First-principles data

AuCu₂PSe₄ (I4̄2m, no. 121) was studied in DFT-r2SCAN, where its Cu-site Vzz equals -1.13 ×10²¹ V/m², its electric field gradient asymmetry η at the copper nucleus equals 0.00, its magnitude of the Cu quadrupole coupling constant equals 6.03 MHz, its highest NQR transition frequency for Cu equals 3.01 MHz, its P-site Vzz equals 0.112 ×10²¹ V/m² and its electric field gradient asymmetry η at the phosphorus nucleus equals 0.00.

Pd₁₂Sc₃Sb (P4/mmm, no. 123) was studied in DFT-r2SCAN, where its Sb-site Vzz equals 2.46 ×10²¹ V/m², its electric field gradient asymmetry η at the antimony nucleus equals 0.00, its magnitude of the Sb quadrupole coupling constant equals 32.3 MHz and its highest NQR transition frequency for Sb equals 9.69 MHz.

CoMgF₆ (R3̄, no. 148) was studied in r2SCAN+U, where its Mg-site Vzz equals -0.13 ×10²¹ V/m², its electric field gradient asymmetry η at the magnesium nucleus equals 0.00, its magnitude of the Mg quadrupole coupling constant equals 0.627 MHz, its highest NQR transition frequency for Mg equals 0.188 MHz, its Co-site Vzz equals 14.1 ×10²¹ V/m² and its electric field gradient asymmetry η at the cobalt nucleus equals 0.00.

Rb3CuMn2Br9 (P-3m1) was studied in r2SCAN+U+rVV10, where its Cu-site Vzz equals 0.11 ×10²¹ V/m², its electric field gradient asymmetry η at the copper nucleus equals 0.00, its magnitude of the Cu quadrupole coupling constant equals 0.597 MHz, its highest NQR transition frequency for Cu equals 0.298 MHz, its Mn-site Vzz equals -0.08 ×10²¹ V/m² and its electric field gradient asymmetry η at the manganese nucleus equals 0.00.

UCrAcO₆ (P3̄1c, no. 163) was studied in r2SCAN+U, where its Cr-site Vzz equals -0.42 ×10²¹ V/m², its electric field gradient asymmetry η at the chromium nucleus equals 0.00, its magnitude of the Cr quadrupole coupling constant equals 1.54 MHz, its highest NQR transition frequency for Cr equals 0.768 MHz, its Ac-site Vzz equals -20.8 ×10²¹ V/m² and its electric field gradient asymmetry η at the actinium nucleus equals 0.00.

Ru₅Y₂GeB₂ (P4/mbm, no. 127) was studied in DFT-r2SCAN, where its Y-site Vzz equals 11.5 ×10²¹ V/m², its electric field gradient asymmetry η at the yttrium nucleus equals 0.74, its Ge-site Vzz equals 8.27 ×10²¹ V/m², its electric field gradient asymmetry η at the germanium nucleus equals 0.00, its magnitude of the Ge quadrupole coupling constant equals 39.2 MHz and its highest NQR transition frequency for Ge equals 6.53 MHz.

Within DFT-r2SCAN, SnInZr₆ (P6̄m2, no. 187) is found to have an In-site Vzz of 0.85 ×10²¹ V/m², an electric field gradient asymmetry η at the indium nucleus of 0.00, a magnitude of the In quadrupole coupling constant of 15.9 MHz, a highest NQR transition frequency for In of 2.65 MHz, a Sn-site Vzz of 0.67 ×10²¹ V/m² and an electric field gradient asymmetry η at the tin nucleus of 0.00.

Within DFT-r2SCAN, Mg2Rh4GaGe (P4/mmm) is found to have a Rh-site Vzz of 1.11 ×10²¹ V/m², an electric field gradient asymmetry η at the rhodium nucleus of 0.97, a Ga-site Vzz of -0.17 ×10²¹ V/m², an electric field gradient asymmetry η at the gallium nucleus of 0.00, a magnitude of the Ga quadrupole coupling constant of 0.713 MHz and a highest NQR transition frequency for Ga of 0.357 MHz.

HfNF (R3̄m, no. 166) was studied in DFT-r2SCAN, where its Hf-site Vzz equals 9.68 ×10²¹ V/m², its electric field gradient asymmetry η at the hafnium nucleus equals 0.00, its magnitude of the Hf quadrupole coupling constant equals 789 MHz, its highest NQR transition frequency for Hf equals 169 MHz, its N-site Vzz equals -0.42 ×10²¹ V/m² and its electric field gradient asymmetry η at the nitrogen nucleus equals 0.00.

HfZr2Ni2Pd2As4 (Pm) was studied in DFT-r2SCAN, where its Hf-site Vzz equals 12.2 ×10²¹ V/m², its electric field gradient asymmetry η at the hafnium nucleus equals 0.81, its magnitude of the Hf quadrupole coupling constant equals 992 MHz and its highest NQR transition frequency for Hf equals 198 MHz.

Pb₂CaP₂ (P6₃/mmc, no. 194) was studied in r2SCAN+rVV10, where its Ca-site Vzz equals 0.187 ×10²¹ V/m², its electric field gradient asymmetry η at the calcium nucleus equals 0.00, its magnitude of the Ca quadrupole coupling constant equals 0.185 MHz, its highest NQR transition frequency for Ca equals 0.040 MHz, its Pb-site Vzz equals -15.4 ×10²¹ V/m² and its electric field gradient asymmetry η at the lead nucleus equals 0.00.

Within r2SCAN+rVV10, BiMg₂SrSb (P3m1, no. 156) is found to have a Sr-site Vzz of -0.40 ×10²¹ V/m², an electric field gradient asymmetry η at the strontium nucleus of 0.00, a magnitude of the Sr quadrupole coupling constant of 2.96 MHz, a highest NQR transition frequency for Sr of 0.493 MHz, a Bi-site Vzz of 4.07 ×10²¹ V/m² and an electric field gradient asymmetry η at the bismuth nucleus of 0.00.